First-principles data

## tetragonal lanthanum nickel tin arsenide La2Ni4SnAs3 (#115)
DFT-r2SCAN results
electron occupation of the 5d subshell per lanthanum atom: 2.3
occupied La 5d band center relative to the Fermi level: -2.92 eV
electron occupation of the 4f subshell per lanthanum atom: 0.2
occupied La 4f band center relative to the Fermi level: -1.86 eV
electron occupation of the 3d subshell per nickel atom: 8.9
occupied Ni 3d band center relative to the Fermi level: -1.90 eV

## Ca3Cu2Ge4 (C2/m)
DFT-r2SCAN results
elastic stiffness constant C46: -8.7 GPa

## tetragonal intermetallic Ti2FePt (#123)
DFT-r2SCAN results
resistivity–mean free path product along the worst axis: 48.2 ×10⁻¹⁶ Ω m²

## orthorhombic intermetallic Sc2Pt5Au (#55)
DFT-r2SCAN results
resistivity–mean free path product along the worst axis: 30.5 ×10⁻¹⁶ Ω m²

## hexagonal manganese nickel silicide Mn2Ni3Si (#194)
DFT-r2SCAN results
max. atomic-sphere spin moment ms: 3.88 μB
ΔE (lowest non-altermagnetic order minus lowest altermagnetic order): -75 meV per magnetic atom

## Mg2Zn3Ga3 (Pmmm)
DFT-r2SCAN results
remark: metallic, and in good metals electrons carry most of the heat
B/G: 2.78
longitudinal acoustic velocity: 4.14 km/s
transverse speed of sound: 2.04 km/s
vm: 2.29 km/s
Debye temperature θD: 268 K
κph,min: 0.70 W/mK

## rhombohedral intermetallic YAgAu4Al2 (#166)
DFT-r2SCAN results
interband part of Im ε(ω) at a photon energy of 3 eV: 9.1
interband part of Im ε(ω) at a photon energy of 5 eV: 6.3

## hexagonal francium tin antimonide FrSnSb (#186)
DFT-HSE06 results
calculated minimum direct band gap: 0.51 eV
calculated SOC-corrected band gap: 0.25 eV
calculated Eg^dir (with SOC): 0.28 eV

## tetragonal intermetallic ScTaFeRu (#99)
DFT-r2SCAN results
compression modulus: 175 GPa

## tetragonal scandium iridium aluminum silicide Sc2Ir4AlSi3 (#115)
DFT-r2SCAN results
orbital-resolved DOS at EF for Sc 3d (eV⁻¹ per Sc atom): 1.08
orbital-resolved DOS at EF for Ir 5d (eV⁻¹ per Ir atom): 0.45
orbital-resolved DOS at EF for Al 3p (eV⁻¹ per Al atom): 0.52
orbital-resolved DOS at EF for Si 3p (eV⁻¹ per Si atom): 0.42

## orthorhombic intermetallic VWAl (#63)
DFT-r2SCAN results
small-sphere absorption in water over the 400–700 nm range: 11 μm²/μm³
small-sphere absorption in water over the 700–1350 nm range: 4.5 μm²/μm³

## rhombohedral titanium niobium nitride Ti4NbN2 (#166)
DFT-r2SCAN results
relative change in magnetic moment per unit volumetric strain, (dM/M)/(dV/V): 1.33
inverse volume compressibility: 180 GPa